| compound | case | functional | remark | result |
|---|---|---|---|---|
| Mn at the coincidence interface of Cu(111) with Ta-terminated WC-type TaN(0001) | one solute atom per 0.66 nm², matched at 4:3 surface cells, rotated by 30°, TaN strained by -0.6% and -0.6% | RPBE | not checked against measurements; an idealized interface, with no sites tried inside the TaN | impurity segregation energy from substitutional solution in bulk copper, energetically most favourable site (negative if bound) -0.07 eV |
| silicon impurity at the CSL Σ9 (221)[1-10] symmetric tilt boundary in fcc copper | solute replacing Cu at 3.4 Å from the GB plane, coverage of 1 atom per 0.77 nm² | DFT (r2SCAN) | this method missed its lab check | impurity segregation energy with respect to the substitutional position in bulk Cu (negative = attractive) 0.10 eV |
| Ru at the coincidence interface of Cu(111) with Ru(0001) | substituting on the most open Cu site, one solute atom per 0.72 nm², matched at 13:12 surface cells, rotated by 16.1°, Ru strained by -2.7% and -2.7% | DFT (r2SCAN) | not checked against measurements; an idealized interface, with no sites tried inside the Ru | impurity segregation energy with respect to the substitutional position in bulk Cu (negative = attractive) -0.35 eV |
| Mn atom at the Cu/Ta2N coincidence interface with Cu(111) parallel to Ta-terminated trigonal Ta2N(0001) | substituting for Cu 3.2 Å from the interface plane, one solute atom per 0.72 nm², matched at 13:9 surface cells, rotated by 13.9°, Ta2N strained by -1.2% and -1.2% | DFT (r2SCAN) | not checked against measurements; an idealized interface, with no sites tried inside the Ta2N | impurity segregation energy with respect to the substitutional position in bulk Cu (negative = attractive) -0.03 eV |
| In at the coincidence interface of Cu(111) with Ti-terminated TiN(111) | one solute atom per 0.66 nm², matched at 4:3 surface cells, rotated by 30°, TiN strained by -2.4% and -2.4% | DFT (PBEsol) | not checked against measurements; an idealized interface, with no sites tried inside the TiN | impurity segregation energy from substitutional solution in bulk copper, energetically most favourable site (negative if bound) -0.18 eV |
| Au at the coincidence interface of Cu(111) with β-Si3N4(0001) | one solute atom per 0.50 nm², matched at 9:1 surface cells, rotated by 0°, Si3N4 strained by -0.3% and -0.3% | DFT (r2SCAN) | not checked against measurements; an idealized interface, with no sites tried inside the Si3N4 | impurity segregation energy from substitutional solution in bulk copper, energetically most favourable site (negative if bound) -0.23 eV |
| Si at the coincidence interface of Cu(111) with Si-terminated 3C-SiC(111) | solute on the most open Cu site, one per 0.72 nm², 13:9 cell match, 13.9° rotation, SiC strain -1.4% and -1.4% | DFT (r2SCAN) | not checked against measurements; an idealized interface, with no sites tried inside the SiC | impurity segregation energy with respect to the substitutional position in bulk Cu (negative = attractive) 0.23 eV |
| Zr at the Cu(111)/bcc Ta(110) coincidence interface | substituting on the most compressed Cu site, one solute atom per 0.78 nm², matched at 14:10 surface cells, rotated by 10.2°, Ta strained by 3.1% and -2.7% | DFT (r2SCAN) | not checked against measurements; an idealized interface, with no sites tried inside the Ta | impurity segregation energy with respect to the substitutional position in bulk Cu (negative = attractive) 0.04 eV |